Calculated properties

- Co2PtSi6 in No. 71, lattice parameters set to Co2NiSi6 values: PBE density of states within about 0.2 eV of the Fermi level 0.244 states/eV per atom
- NiAgCu2 in No. 160, +1% [0001] uniaxial strain: PBE density of states within about 0.2 eV of the Fermi level 0.576 states/eV per atom, mean Fermi velocity 5.149 10⁵ m/s, energy relative to the unstrained cell 0.669 meV/atom, uniaxial stress, positive in tension 1.682 GPa
- Fe3PdN in Pm-3m: revTPSS density of states within about 0.2 eV of the Fermi level 0.739 states/eV per atom, spin polarisation near the Fermi level -68.90 %, largest spin moment on one atom 2.610 μB
- Cd3PSb in No. 25, -1% (001) biaxial strain: PBEsol density of states within about 0.2 eV of the Fermi level 0.184 states/eV per atom, energy relative to the unstrained cell 1.434 meV/atom, mean in-plane stress, positive in tension -0.757 GPa
- PtNiS2 in No. 47: PBEsol+SOC density of states within about 0.2 eV of the Fermi level 0.194 states/eV per atom
- cubic perovskite SrNbO3 in No. 221, uniaxial [110] strain of -1.5%, laterally clamped: r²SCAN (remark: doubtful) density of states within about 0.2 eV of the Fermi level 0.238 states/eV per atom
- Ba2CuWO6 in No. 225: PW91 density of states within about 0.2 eV of the Fermi level 0.405 states/eV per atom
- NiHf2 in No. 225: LDA (remark: doubtful) density of states within about 0.2 eV of the Fermi level 1.486 states/eV per atom
- NaCl-type tin antimonide, +2% (001) biaxial strain: r²SCAN density of states within about 0.2 eV of the Fermi level 0.430 states/eV per atom, mean Fermi velocity 13.44 10⁵ m/s, energy relative to the unstrained cell 10.30 meV/atom, mean in-plane stress, positive in tension 2.716 GPa
- B2 ScRu in Pm-3m: PBEsol density of states within about 0.2 eV of the Fermi level 0.902 states/eV per atom, mean Fermi velocity 5.301 10⁵ m/s, Drude plasma energy (mean over directions) 7.544 eV, resistivity times mean free path, ρλ (mean over directions) 6.245 10⁻¹⁶ Ω m²
- CrCTe in No. 31, -1% (010) biaxial strain: PBE density of states within about 0.2 eV of the Fermi level 0.374 states/eV per atom, spin polarisation near the Fermi level 60.31 %, largest spin moment on one atom 2.339 μB, energy relative to the unstrained cell 2.516 meV/atom, mean in-plane stress, positive in tension -2.466 GPa
- Cd4Sn3Pb in I-42m: r2SCAN+SOC density of states within about 0.2 eV of the Fermi level 0.533 states/eV per atom
- cubic Laves phase SrPd2 in Fd-3m: r²SCAN density of states within about 0.2 eV of the Fermi level 0.362 states/eV per atom
- ordered Hf0.5Zr0.5Mo2 in No. 216, under 15 GPa pressure: PBE density of states within about 0.2 eV of the Fermi level 0.534 states/eV per atom
- NbW2CN2 in No. 156: WC density of states within about 0.2 eV of the Fermi level 0.311 states/eV per atom
- V3Mn3Sn2 in P-6m2, +1.6% biaxial strain in the (0001) plane, other dimensions held: SCAN (remark: doubtful) density of states within about 0.2 eV of the Fermi level 0.997 states/eV per atom, spin polarisation near the Fermi level 6.95 %, largest spin moment on one atom 2.529 μB